AgZrGe2O7 in C2, monoclinic; DFT (r2SCAN); me* (4° from [100]) 4.7 mₑ; effective electron mass at 4° to the ab-plane normal 13 mₑ; me* along b 19 mₑ
CaCu2O3 in Cmmm, orthorhombic; DFT (r2SCAN); a-axis electron effective mass 1.5 mₑ; me* along b 1.8 mₑ; effective electron mass in the c direction 22 mₑ
strontium nitride bromide in P6_3/mmc, hexagonal; r2SCAN+rVV10; electron effective mass in the ab plane 0.59 mₑ; effective electron mass in the c direction 0.93 mₑ
LiBaYBr6 in P-31c; r2SCAN+rVV10; electron effective mass in the ab plane 3.0 mₑ; effective electron mass in the c direction 5.2 mₑ
Ni2MnSnO6 in R3, rhombohedral; r2SCAN+U; electron effective mass in the ab plane 2.7 mₑ; effective electron mass in the c direction 1.4 mₑ
Rb3K4AgBr8 in C2/m; r2SCAN+rVV10; effective mass of electrons at an angle of 8° to the crystallographic c axis 0.41 mₑ; me* along b 0.42 mₑ; electron effective mass at 8° from the normal to the bc plane 0.46 mₑ
barium dititanate in Pnma, orthorhombic; DFT (r2SCAN); me* along b 1.3 mₑ; effective electron mass in the c direction 2.2 mₑ; a-axis electron effective mass 7.6 mₑ
Cs2GaTiI6 in Immm; r2SCAN+U+rVV10; a-axis electron effective mass 1.4 mₑ; me* along b 10 mₑ; effective electron mass in the c direction 13 mₑ
CsKHgF6 in P3m1, trigonal; DFT (r2SCAN); electron effective mass in the ab plane 8.2 mₑ
Ca2AlNbO6 in C2/m, monoclinic; DFT (r2SCAN); me* along b 0.79 mₑ; effective mass of electrons at an angle of 2° to the crystallographic c axis 1.2 mₑ; electron effective mass at 2° from the normal to the bc plane 7.4 mₑ
GdMoN3 in C2/c; DFT (r2SCAN); electron m* at 22° relative to [10−1] 1.3 mₑ; me* along b 2.7 mₑ; electron m* at 10° relative to [101] 4.2 mₑ
BaCoO2Cl in Cmcm, orthorhombic; r2SCAN+U; effective electron mass in the c direction 0.84 mₑ; a-axis electron effective mass 3.3 mₑ
Tl4SnS4 in P2_1/c, monoclinic; r2SCAN+rVV10; electron m* at 3° relative to [101] 0.44 mₑ; me* along b 0.71 mₑ; me* (21° from [100]) 1.3 mₑ
cobalt metagermanate in C2/c, monoclinic; r2SCAN+U; effective mass of electrons at an angle of 6° to the crystallographic c axis 0.33 mₑ; electron effective mass at 6° from the normal to the bc plane 0.36 mₑ; me* along b 0.38 mₑ
Rb3CdNi2F9 in P-3m1; r2SCAN+U; electron effective mass in the ab plane 2.6 mₑ; effective electron mass in the c direction 3.5 mₑ
RuOF2 in P2_1/c, monoclinic; DFT (r2SCAN); effective electron mass at 13° to the ab-plane normal 3.2 mₑ; me* (13° from [100]) 4.6 mₑ; me* along b 12 mₑ
Rb2Hg3Sn2S8 in P21/c; r2SCAN+rVV10; electron m* at 15° relative to [101] 0.39 mₑ; me* along b 0.44 mₑ; electron effective mass along [10−1] 0.46 mₑ
NaSnVO5 in C2/c, monoclinic; DFT (r2SCAN); effective mass of electrons at an angle of 6° to the crystallographic c axis 0.95 mₑ; me* along b 1.2 mₑ; electron effective mass at 6° from the normal to the bc plane 1.9 mₑ
Co2OF3 in C2/m, monoclinic; r2SCAN+U; me* along b 3.8 mₑ; me* (6° from [100]) 9.9 mₑ
Ti2O(PO4)2 in P-1; DFT (r2SCAN); electron effective mass m* along a direction tilted 7° from the reciprocal axis b* 12 mₑ; me* (18° from [100]) 26 mₑ; electron m* at 5° relative to [10−1] 34 mₑ
CsKCaH4 in I4mm; DFT (r2SCAN); electron effective mass in the ab plane 0.57 mₑ; effective electron mass in the c direction 19 mₑ
iridium diphosphide in P2_1/c, monoclinic; DFT (r2SCAN); electron effective mass at 14° from the normal to the bc plane 0.52 mₑ; effective mass of electrons at an angle of 14° to the crystallographic c axis 1.2 mₑ; me* along b 1.4 mₑ
KCmTe4 in P4/nbm, tetragonal; r2SCAN+rVV10; electron effective mass in the ab plane 0.51 mₑ; effective electron mass in the c direction 13 mₑ
barium hexaselenohypodiphosphate in R-3, rhombohedral; r2SCAN+rVV10; electron effective mass in the ab plane 0.34 mₑ; effective electron mass in the c direction 0.47 mₑ